Calculated properties

With r²SCAN, we obtain for a (110) slab of SrCu4Al (#65) (slab: large) a H adsorption energy (r2SCAN) of -0.77 eV. Calculations on Cr2Zr2SiO12 (C2/c) with r²SCAN yield a bulk modulus K of 46 GPa. Calculations on a (011) slab of AgBiMnTeO6 (#4) with r²SCAN yield a surface energy per unit area of 0.7 J m-2. Calculations on Tl3Ni2F7 (#65) with r²SCAN+U+rVV10 (on a learned potential's structures, which DFT didn't relax again where its forces were small, with any size correction from that potential's own relaxations) yield a diffusion barrier of fluorine vacancies along the easiest route of 0.76 eV. Calculations on bixbyite In2O3 with G0W0 with spin-orbit coupling yield a computed E_g of 2.9 eV. In the lab, it shows a band gap of 2.7 eV (300 K, indirect). Calculations on Cs2NiPt3Ge4 (I212121) with r²SCAN yield a net magnetization of 0.0 μB per atom. With r²SCAN, we obtain for Mn2FeRh3 (#164) a computed E_g of 0.0 eV. With r²SCAN, we obtain for Fe2Ga5N7 (#44) a formation energy of -0.4 eV/atom. Calculations on a (111) slab of WCo6Ga (#225) with r²SCAN yield a surface energy per unit area of 2.1 J m-2. Calculations on calcium on the lanthanum site (Ca_La) in weberite-type La3NbO7 (#62) with derived from HSE06, and from the study of a defect (r²SCAN, against HSE06's band edges) yield a depth of the dopant acceptor level from the nearest band edge of 0.91 eV. Calculations on CsPrF4 (#166) with r²SCAN+rVV10 yield a bulk modulus K of 50 GPa. Calculations on Cd4Al6Te13 (#217) with HSE06+D3 yield a net magnetization of 0.0 μB per atom. Calculations on AlGeTe (#164) with vdW-DF3-opt2 yield a net magnetization of 0.0 μB per atom. Calculations on Ta4Rh7Pt9 (#123) with r²SCAN yield a cell volume per atom of 15 Å^3/atom. With GGA-PBEsol, we obtain for AcNi2As2 (#62) a mass density of 9.04 g cm⁻³, a decomposition energy ΔE_d (compound minus competing phases) of 10 meV atom⁻¹ and a DOS at E_F of 0.44 per eV per atom. With r²SCAN+U, we obtain for Sr8Cu4(NO4)(AsO4)7 (#6) a highest magnetic moment on any atom of 0.71 μ_B, a saturation magnetization of 0.00 T and a magnetic energy difference ΔE = E_other − E_FM (lowest-energy other order) of -10 meV per magnetic atom. With r²SCAN+rVV10, we obtain for a (001) slab of In5Te6 (#12) an E_vac − E_F of 4.3 eV. Calculations on Li2Hf3N4 (#166) with r²SCAN yield a cell volume per atom of 11 Å^3/atom. Calculations on Mg2SnSiP4 (#82) with the study of doping limits (r²SCAN, against HSE06's band edges) yield an n-type dopability limit below the conduction-band minimum (CBM) of 0.29 eV and a p-type pinning energy relative to the VBM of 0.76 eV. Calculations on ScHf3C4 (#221) with GGA-PBEsol yield a mass density of 10.69 g cm⁻³, a decomposition energy ΔE_d (compound minus competing phases) of 48 meV atom⁻¹ and a DOS at E_F of 0.26 per eV per atom. With HSE, we obtain for ZrSn2O6 (#162) a computed E_g of 5.0 eV. Calculations on Ga2TiO5 (#62) with r²SCAN yield a mass density of 5.00 g cm⁻³, a decomposition energy ΔE_d (compound minus competing phases) of 47 meV atom⁻¹ and a cohesive energy (E_coh) of 5.58 eV/atom. With r²SCAN+rVV10, we obtain for a (101) slab of Na4CuSc2In3ZrS12 (#11) a surface energy per unit area of 0.5 J m-2. Calculations on Ba3(AsO4)2 (#166) with HSE yield a smallest HSE06 direct gap between the first and second conduction bands near the band edge (up to 5 eV) of 0.79 eV.